At the r2SCAN level, a (101)-oriented Mn5Co6Si surface (Immm, #71) shows a surface energy of 2.46 J/m2.
At the r2SCAN, against HSE06's band edges level, Sb on Ge's site in MgGeP2 (I-42d) shows a defect's donor level, below the conduction-band bottom of 0.44 eV, a defect's acceptor level, above the valence-band top of 2.02 eV, a defect's deepest level, from the nearer band edge of 0.44 eV, a peak of the defect's emission of 1.28 eV and a defect's classical barrier to capture of 1.05 eV.
According to r2SCAN, a (111)-oriented TaIrSi surface (Pnma, #62) has a work function of 4.57 eV.
According to r2SCAN, the (201) surface of BaPtAs (P213) has a surface energy of 0.63 J/m2.